First-principles data

Calculations on the gas-phase reaction WI3 → WI2 + I with a collision-limit estimate on ωB97M-V//PBE0-D3(BJ) with Lindemann falloff (remark: not checked against measurements) yield a log k upper limit (base 10, k in s⁻¹) at 300 °C and 100 Pa N2 of -12.0. With a collision-limit estimate on r2SCAN-D4//PBE0-D3(BJ) with Lindemann falloff, we obtain for the gas-phase reaction AlF2I → AlFI + F (remark: not checked against measurements) a log k upper limit (base 10, k in s⁻¹) at 300 °C and 100 Pa N2 of -42.1. With a collision-limit estimate on r2SCAN-D4//PBE0-D3(BJ) with Lindemann falloff, we obtain for the gas-phase reaction CF2CCHC(CF2)OH → CF2CCC(CF2)OH + H (remark: not checked against measurements) a log k upper limit (base 10, k in s⁻¹) at 300 °C and 100 Pa N2 of -14.7. Calculations on the gas-phase reaction AlH2(CH2CHCH2) → AlH(CH2CHCH2) + H with a collision-limit estimate on r2SCAN-D4//PBE0-D3(BJ) with Lindemann falloff (remark: not checked against measurements) yield a log k upper limit (base 10, k in s⁻¹) at 300 °C and 100 Pa N2 of -12.8. With a collision-limit estimate on ωB97M(2)//PBE0-D3(BJ) with Lindemann falloff, we obtain for the gas-phase reaction Al(CH3CH(CH3)O)(CH3)2 → Al(CH3CH(CH3)O)(CH3) + CH3 (remark: not checked against measurements) a log k upper limit (base 10, k in s⁻¹) at 300 °C and 100 Pa N2 of -14.0. Calculations on the gas-phase reaction Al(C2H5)2F → Al(C2H5)F + C2H5 with a collision-limit estimate on PBE0-D3(BJ) with Lindemann falloff (remark: not checked against measurements) yield a log k upper limit (base 10, k in s⁻¹) at 300 °C and 100 Pa N2 of -8.0. Calculations on the gas-phase reaction Al(CH3)2Cp → Al(CH3)2 + Cp with a collision-limit estimate on ωB97M(2)//PBE0-D3(BJ) with Lindemann falloff (remark: not checked against measurements) yield a log k upper limit (base 10, k in s⁻¹) at 300 °C and 100 Pa N2 of -11.6. Calculations on the gas-phase reaction Sc(MeCp)3 → Sc(cyclo[C(CH2)CHCHCHCH])(MeCp) + cyclo[C(CH3)CHCH2CHCH] with transition-state theory on PBE0-D3(BJ) with Lindemann falloff (remark: the same calculation in ωB97M-V missed its lab check on main-group rates; the saddle lies below the separated products; a bond opens before this saddle, over an unknown barrier) yield a log k upper limit (base 10, k in s⁻¹) at 300 °C and 100 Pa N2 of -2.7. With a collision-limit estimate on ωB97M-V//PBE0-D3(BJ) with Lindemann falloff, we obtain for the gas-phase reaction Al(acac)I2 → AlI2 + acac (acac: acetylacetonate) (remark: not checked against measurements) a log k upper limit (base 10, k in s⁻¹) at 300 °C and 100 Pa N2 of -30.4. Calculations on the gas-phase reaction CH2CHCHCCCH2 → CH2CHCCCCH2 + H with a collision-limit estimate on ωB97M-V//PBE0-D3(BJ) with Lindemann falloff (remark: not checked against measurements) yield a log k upper limit (base 10, k in s⁻¹) at 300 °C and 100 Pa N2 of -16.4. Calculations on the gas-phase reaction Rh(C2H4)2(acac) → Rh(C2H4)(acac) + C2H4 (acac: acetylacetonate) with a collision-limit estimate on r2SCAN-D4//PBE0-D3(BJ) with Lindemann falloff (remark: not checked against measurements) yield a log k upper limit (base 10, k in s⁻¹) at 300 °C and 100 Pa N2 of 2.0. Calculations on the gas-phase reaction cyclo[CH2CH2CH2CH2CH2CH2] → cyclo[CH2CH2CH2CH2CH2CH] + H with a collision-limit estimate on ωB97M(2)//PBE0-D3(BJ) with Lindemann falloff (remark: not checked against measurements) yield a log k upper limit (base 10, k in s⁻¹) at 300 °C and 100 Pa N2 of -19.8. With a collision-limit estimate on CCSD(T)//PBE0-D3(BJ) with Lindemann falloff, we obtain for the gas-phase reaction RuOF3 → RuOF2 + F (remark: not checked against measurements; a ground state's spin is unsure) a log k upper limit (base 10, k in s⁻¹) at 300 °C and 100 Pa N2 of -9.9. Calculations on the gas-phase reaction SiF2I2 → SiF2I + I with a collision-limit estimate on PBE0-D3(BJ) with Lindemann falloff (remark: not checked against measurements) yield a log k upper limit (base 10, k in s⁻¹) at 300 °C and 100 Pa N2 of -12.0. With a collision-limit estimate on PBE0-D3(BJ) with Lindemann falloff, we obtain for the gas-phase reaction Al(C2H5)2F → Al(C2H5)2 + F (remark: not checked against measurements) a log k upper limit (base 10, k in s⁻¹) at 300 °C and 100 Pa N2 of -41.6. Calculations on the gas-phase reaction NbH3Cp2 → NbH3Cp + Cp with a collision-limit estimate on ωB97M(2)//PBE0-D3(BJ) with Lindemann falloff (remark: not checked against measurements) yield a log k upper limit (base 10, k in s⁻¹) at 300 °C and 100 Pa N2 of -23.0. Calculations on the gas-phase reaction SiH2I2 → SiH2I + I with a collision-limit estimate on ωB97M(2)//PBE0-D3(BJ) with Lindemann falloff (remark: not checked against measurements) yield a log k upper limit (base 10, k in s⁻¹) at 300 °C and 100 Pa N2 of -13.3. Calculations on the gas-phase reaction Mo(CO)6 → Mo(CO)5 + CO with a collision-limit estimate on PBE0-D3(BJ) with Lindemann falloff (remark: not checked against measurements) yield a log k upper limit (base 10, k in s⁻¹) at 300 °C and 100 Pa N2 of 3.2. Calculations on the gas-phase reaction AlH2(N(CH3)2) → AlH(N(CH3)2) + H with a collision-limit estimate on ωB97M(2)//PBE0-D3(BJ) with Lindemann falloff (remark: not checked against measurements) yield a log k upper limit (base 10, k in s⁻¹) at 300 °C and 100 Pa N2 of -15.9. With a collision-limit estimate on ωB97M(2)//PBE0-D3(BJ) with Lindemann falloff, we obtain for the gas-phase reaction Al(CH2CHCH2)(N(CH3)2)2 → Al(N(CH3)2)2 + CH2CHCH2 (remark: not checked against measurements) a log k upper limit (base 10, k in s⁻¹) at 300 °C and 100 Pa N2 of -7.3. Calculations on the gas-phase reaction WO2Br → WO2 + Br with a collision-limit estimate on ωB97M(2)//PBE0-D3(BJ) with Lindemann falloff (remark: not checked against measurements) yield a log k upper limit (base 10, k in s⁻¹) at 300 °C and 100 Pa N2 of -23.7. With a collision-limit estimate on PBE0-D3(BJ) with Lindemann falloff, we obtain for the gas-phase reaction SiH3I → SiH2I + H (remark: not checked against measurements) a log k upper limit (base 10, k in s⁻¹) at 300 °C and 100 Pa N2 of -18.3. With a collision-limit estimate on ωB97M(2)//PBE0-D3(BJ) with Lindemann falloff, we obtain for the gas-phase reaction WOI → WI + O (remark: not checked against measurements) a log k upper limit (base 10, k in s⁻¹) at 300 °C and 100 Pa N2 of -57.0. With a collision-limit estimate on CCSD(T)//PBE0-D3(BJ) with Lindemann falloff, we obtain for the gas-phase reaction SiI2 → SiI + I (remark: not checked against measurements) a log k upper limit (base 10, k in s⁻¹) at 300 °C and 100 Pa N2 of -14.4. With a collision-limit estimate on ωB97M-V//PBE0-D3(BJ) with Lindemann falloff, we obtain for the gas-phase reaction Al(CH3)F2 → AlF2 + CH3 (remark: not checked against measurements) a log k upper limit (base 10, k in s⁻¹) at 300 °C and 100 Pa N2 of -15.9. Calculations on the gas-phase reaction IrF5 → IrF4 + F with a collision-limit estimate on ωB97M(2)//PBE0-D3(BJ) with Lindemann falloff (remark: not checked against measurements) yield a log k upper limit (base 10, k in s⁻¹) at 300 °C and 100 Pa N2 of -1.3. Calculations on the gas-phase reaction MoO2Br → MoO2 + Br with a collision-limit estimate on ωB97M(2)//PBE0-D3(BJ) with Lindemann falloff (remark: not checked against measurements) yield a log k upper limit (base 10, k in s⁻¹) at 300 °C and 100 Pa N2 of -22.4. Calculations on the gas-phase reaction TiI4 → TiI3 + I with a collision-limit estimate on CCSD(T)//PBE0-D3(BJ) with Lindemann falloff (remark: not checked against measurements) yield a log k upper limit (base 10, k in s⁻¹) at 300 °C and 100 Pa N2 of -7.2. Calculations on the gas-phase reaction Al(C2H5)2(dmap) → Al(CH3NCH2CH(CH3)O)(C2H5)2 + CH3 (dmap: 1-dimethylamino-2-propoxide) with a collision-limit estimate on CCSD(T)//PBE0-D3(BJ) with Lindemann falloff (remark: not checked against measurements) yield a log k upper limit (base 10, k in s⁻¹) at 300 °C and 100 Pa N2 of -10.0. With a collision-limit estimate on r2SCAN-D4//PBE0-D3(BJ) with Lindemann falloff, we obtain for the gas-phase reaction CH3CH(CH3)NCCHNC(CH3)CH3 → CH3C(CH3)NCH + CH3CH(CH3)NC (remark: not checked against measurements) a log k upper limit (base 10, k in s⁻¹) at 300 °C and 100 Pa N2 of 1.5. Calculations on the gas-phase reaction [CH3][N]1[SiH]2[N]([CH3])[C]12[CH3] → [CH3][N]1[SiH]2[N][C]12[CH3] + CH3 with a collision-limit estimate on PBE0-D3(BJ) with Lindemann falloff (remark: not checked against measurements) yield a log k upper limit (base 10, k in s⁻¹) at 300 °C and 100 Pa N2 of -6.5. Calculations on the gas-phase reaction Nb((CH3)3CN)(N(CH3)2)3 → Nb((CH3)3CN)(N(CH3)2)2 + N(CH3)2 with a collision-limit estimate on CCSD(T)//PBE0-D3(BJ) with Lindemann falloff (remark: not checked against measurements) yield a log k upper limit (base 10, k in s⁻¹) at 300 °C and 100 Pa N2 of -11.9.